compound  space group  method  result
CeNi₅In  P6₃/mmc  r²SCAN  Fermi-level density of states 0.93 per eV per atom
SrPt5Si2  Immm  r²SCAN  Pt 5d electron count per atom (filled states) 9.1; Pt 5d-band center vs. E_F (occupied states) -3.89 eV; Si 3p electron count per atom (filled states) 2.9; Si 3p-band center vs. E_F (occupied states) -5.03 eV
CaWB4  P6/mmm  r²SCAN  volume per atom 10.0 Å3/atom
Sr₂SnGe₂  Cmmm  r²SCAN  width of the energy range where the principal components of Re ε differ in sign 0.00 eV; mean imaginary part of the interband dielectric function from 800 to 2500 nm 22
YMoN₂  Pnma  r²SCAN  elastic stiffness C11 489 GPa; elastic stiffness C12 100 GPa; elastic stiffness C13 94.8 GPa; elastic stiffness C22 435 GPa; elastic stiffness C23 126 GPa; elastic stiffness C33 459 GPa
C₁₀H₂₆Cu₃N₄O₂₀  P1̄  r²SCAN+U+rVV10  volume per atom 8.9 Å3/atom
Cs2LaInBr6  P21/c  r²SCAN+rVV10  electron DOS effective mass 36 m0; effective DOS N_c (T = 300 K) 5.4e+21 per cm³; CB1–CB2 separation 0.00 eV; hole mass 1.1 m0; hole DOS mass m_dh 1.8 m0; effective density of states for holes at T = 300 K 5.9e+19 per cm³
Sc3Fe2Sn4  C2/m  r²SCAN  calculated electronic band gap E_g with SOC included 0.00 eV